Calculated properties

Q: What does HSE06@PBE give for hexagonal La2O3 (P-3m1) (-1% uniaxial strain along [0001])?
A: The calculated energy gap is 5.7 eV.
As measured, unstrained La2O3 (P-3m1) has a band gap of 6.0 eV (indirect, approximate).

Task: estimate the BKS (force field) result for SiO2 (I41/amd) (-1.6% uniaxial strain along [100]).
Answer: lowest optical-branch frequency at the BZ center (negative for an imaginary mode) 389.9 cm^-1

Task: estimate the MACE-MPA-0+D3(BJ) (machine-learned potential) result for Ge1 O4 Te1 (Cmmm) (remark: without LO-TO splitting).
Answer: highest Γ-point phonon frequency 634 cm^-1

Q: What does DFT (PBEsol) give for a free-standing 2D crystal of S5 Se1 Ta1 W2?
A: The near-Fermi-level density of states (DOS, window half-width ≈ 0.2 eV) is 0.323 states/eV per atom.

Task: estimate the DFT (PBE) result for GaAl3N4 (P-43m) (-1% biaxial strain in the (001) plane).
Answer: strain energy per atom 1.936 meV atom⁻¹ and direction-averaged in-plane stress σ$_{ip}$ (positive for tension) -2.800 GPa

Q: What does r²SCAN+rVV10 give for 1T-FeCl2 (P-3m1) (started as C2/m) (remark: doubtful: it includes the strain energy of another functional's geometry)?
A: The total-energy difference E − E_R$\bar{3}$m is 0.29 meV atom⁻¹.

Q: What does DFT (PBEsol) give for Co3 Pd1 Si8 (Pmmm)?
A: The near-Fermi-level density of states (DOS, window half-width ≈ 0.4 eV) is 0.284 states/eV per atom.

Q: What does r²SCAN+SOC give for C1 Si11 (P3m1)?
A: The formation energy from the elements is 0.2 eV per atom.

Q: What does SevenNet-l3i5 (machine-learned potential) give for O6 Sn1 Sr2 Ti1 (I4/m)?
A: The volume is 13 A^3/atom.

Q: What does DFT (r2SCAN) give for OsBC (P-6m2)?
A: The near-Fermi-level density of states (DOS, window half-width ≈ 0.2 eV) is 0.640 states/eV per atom and the mean carrier speed at the Fermi energy is 5.541 10⁵ m/s.

Task: estimate the DFT (r2SCAN) result for C15 Ni$_2$Y.
Answer: near-Fermi-level density of states (DOS, window half-width ≈ 0.2 eV) 0.489 states/eV per atom, modulus of rigidity (Hill average) 49.27 GPa, Hill Young's modulus E$_H$ 131.0 GPa, elastic stiffness coefficient c$_{11}$ 177.4 GPa, elastic stiffness coefficient c$_{12}$ 103.2 GPa and elastic stiffness coefficient c$_{44}$ 59.56 GPa

Q: What does PBE+D3(BJ) give for Al2SeS (P-6m2) (-3.6% biaxial strain in the (0001) plane, other dimensions held)?
A: The average nearest-neighbour interatomic distance is 2.344 Å, the shortest S–neighbor distance in the first coordination shell is 2.297 Å and the largest S–ligand distance in the first coordination shell is 2.297 Å.